Computed values

Formula; Space group; Case; Method; Remark; Surface energy [J/m2]
TaW₄Mo₄(100) slab; I4/mmm; 14.2 Å thick layer; HSE12s; doubtful: it includes the strain energy of another functional's geometry; 4.20
TaW₂Mo₄(110) slab; I4mm; 11.1 Å thick layer; HSE06; doubtful: it includes the strain energy of another functional's geometry; 3.42
CeRh₂Ge₂(100) slab; I4/mmm; 8.2 Å thick layer; HSE06; doubtful: it includes the strain energy of another functional's geometry; 1.55
ordered CaGa₁.₅Al₀.₅(010) slab; Cm; 9.0 Å thick layer; HSEsol; doubtful: it includes the strain energy of another functional's geometry; 1.04